| Compound | Symmetry | System | measured | Functional | Remark | Surface formation energy [J/m2] |
|---|---|---|---|---|---|---|
| TiNbAlC | P-3m1 | (10-10) surface, 5.3 Å film | - | PET-OMat-S (machine-learned potential) | - | 2.42 |
| MgZn3O4 | Cm | (010) surface, 6.5 Å film | - | SevenNet-l3i5 (machine-learned potential) | - | 0.99 |
| FeSi-type AlPt(001) surface | - | 9.8 Å thick layer | - | r2SCAN meta-GGA | doubtful: it includes the strain energy of another functional's geometry | 1.56 |
| AlZr₂N MAX phase(10-10) surface | - | 11.3 Å thick layer | - | PET-OMat-S (machine-learned potential) | - | 1.95 |
| Sc4AlN5 | C2/m | (100) surface, 13.6 Å film | - | DFT (PBE) | - | 3.31 |
| TiZrN₂(11-20) surface | #187 | 9.1 Å thick layer | - | DFT-LDA | doubtful: it includes the strain energy of another functional's geometry | 2.86 |
| ZnMg₂O₃(001) surface | #71 | 18.1 Å thick layer | - | PET-OMAD-S (machine-learned potential) | - | 2.16 |
| Zn4SSe2Te | P3m1 | (11-20) surface, 10.0 Å film | - | r2SCAN+rVV10 | - | 0.41 |
| NbHf₂TiC₄(010) surface | #12 | 7.9 Å thick layer | - | PET-MAD-S 1.6 (machine-learned potential) | - | 3.80 |
| rock-salt MgO(110) surface | - | 6.0 Å thick layer | MgO (Fm-3m): mean surface energy = 1 J/m² (298 K, in vacuum or inert gas) | MACE-MPA-0 (machine-learned potential) | - | 2.02 |
| In₃PSb₂(010) surface | #44 | 6.7 Å thick layer | - | PBE+D3(BJ) | doubtful: it includes the strain energy of another functional's geometry | 0.58 |
| rock-salt HfN | Fm-3m | (110) surface, 9.6 Å film | - | LDA (VWN) | doubtful: it includes the strain energy of another functional's geometry | 3.12 |
| TiW4 | R-3m | (0001) surface, 13.8 Å film | - | DFT (PBE) | - | 3.25 |
| beta-Mn2V2O7 | C2/m | (010) surface, 4.3 Å film | - | r2SCAN meta-GGA | - | 0.83 |
| CoCuYP₂(100) surface | #119 | 7.7 Å thick layer | - | DFT (PBE) | - | 1.39 |
| WN(10-10) surface | #186 | 10.0 Å thick layer | - | RPBE | doubtful: it includes the strain energy of another functional's geometry | 0.58 |
| MoTaN₂(10-10) surface | #164 | 5.0 Å thick layer | - | rev-vdW-DF2 | doubtful: it includes the strain energy of another functional's geometry | 2.31 |
| Pb₂TeS(110) surface | #123 | 12.6 Å thick layer | - | LDA (VWN) | doubtful: it includes the strain energy of another functional's geometry | 0.20 |
| D022 VAl3 | I4/mmm | (100) surface, 3.8 Å film | - | DFT (PBE) | - | 1.86 |
| PbGeSi₄(11-20) surface | #156 | 6.1 Å thick layer | - | DFT (PBE) | - | 0.70 |
| WMo3 | Cmmm | (010) surface, 8.9 Å film | - | PW91 | doubtful: it includes the strain energy of another functional's geometry | 2.91 |
| rock-salt PbSe | Fm-3m | (001) surface, 15.3 Å film | - | SevenNet-0 (machine-learned potential) | - | 0.16 |
| stishovite (SiO₂) | #136 | (101) facet, 4.5 Å thick layer | SiO2 (amorphous): mean surface energy = 0.26 J/m² (siloxane (Si-O-Si) surface) | BKS (force field) | - | 3.37 |
| Nb(110) surface | #229 | 4.7 Å thick layer | Nb (Im-3m): mean surface energy = 2.1 J/m² (high temperature, near melting point) | EAM (force field) | - | 1.96 |
| Al₂GaInSb₄(010) surface | #8 | 6.6 Å thick layer | - | PBE+D3 | doubtful: it includes the strain energy of another functional's geometry | 0.67 |
| BaPtSi3 | I4mm | (100) surface, 6.6 Å film | - | DFT (PBEsol) | - | 1.02 |
| TiHf₂C₂O(110) surface | #139 | 6.8 Å thick layer | - | WC | doubtful: it includes the strain energy of another functional's geometry | 1.66 |
| Co₂TiHfSb₂(11-20) surface | #160 | 8.4 Å thick layer | - | DFT (PBEsol) | - | 2.00 |
| tetragonal WSi₂(001) surface | #139 | 15.7 Å thick layer | - | r2SCAN meta-GGA | doubtful: it includes the strain energy of another functional's geometry | 2.62 |
| Al₂Ga₃Sb₅(11-20) surface | #160 | 8.8 Å thick layer | - | r2SCAN meta-GGA | doubtful: it includes the strain energy of another functional's geometry | 0.58 |
| CoRuSi₂(110) surface | #123 | 4.1 Å thick layer | - | PET-MAD-S 1.6 (machine-learned potential) | - | 1.55 |
| rock-salt AlAs(001) surface | #225 | 13.1 Å thick layer | - | PET-OMat-S (machine-learned potential) | - | 0.37 |